Calculated properties

crystal	symmetry	system	functional	result
InAl2As3	P3m1	-3% biaxial strain in the (0001) plane	GFN1-xTB (tight binding)	strain energy 13.79 meV/atom; mean in-plane normal stress in the tension-positive convention -3.292 GPa
Zn₅SnS₆	P3m1	-	DFT-PBE	average volume per atom 21.9 Å^3/atom